Compound & Symmetry & System & Method & Result \\
\hline
monoclinic TiRh$_2$Al$_5$ intermetallic & Cm, No. 8 & on the lattice of TiNi2Al5 & GGA-PBEsol & near-Fermi-level density of states (DOS, window half-width ≈ 0.2 eV) 0.527 states/eV per atom \\
Sc4AsSe4 & C2/m & - & r²SCAN & near-Fermi-level density of states (DOS, window half-width ≈ 0.2 eV) 0.276 states/eV per atom; shear modulus (VRH average) 45.76 GPa; VRH Young's modulus 110.9 GPa; Poisson's ratio (Hill) 0.212; longitudinal wave speed c$_L$ in a polycrystal 5.167 km s⁻¹; isotropic aggregate V$_S$ 3.124 km s⁻¹ \\